Simulation summary

| compound | space group | method | energy gain of the best antiparallel spin arrangement over parallel alignment in the random phase approximation [meV per magnetic atom] |
|---|---|---|---|
| monoclinic NaNiO2 | - | derived from the RPA on the spins' coupling (on r2SCAN+U's orbitals) | 6 |
| La2Co2O3S2 | I4/mmm | derived from the RPA on the spins' coupling (on r2SCAN+U's orbitals) | 49 |
| TiV2O4 | Fd-3m | derived from the RPA on the spins' coupling (on r2SCAN+U's orbitals) | 196 |
| CaMo2O4 | Fd-3m | derived from the RPA on the spins' coupling (on r2SCAN+U's orbitals) | 139 |
| ScWO4 | P2/c | derived from the RPA on the spins' coupling (on r2SCAN+U's orbitals) | 21 |
| CoO2 | C2/m | derived from the RPA on the spins' coupling (on r2SCAN+U's orbitals) | 68 |
| rocksalt MnO | - | derived from the RPA on the spins' coupling (on r2SCAN+U's orbitals) | 69 |
| BaSrFe4O7 | Cc | derived from the RPA on the spins' coupling (on r2SCAN+U's orbitals) | 124 |